DFT results

At the r²SCAN+rVV10 level, Al2SiTe (I-42d) shows a ΔE(VB1–VB2) of 0.00 eV.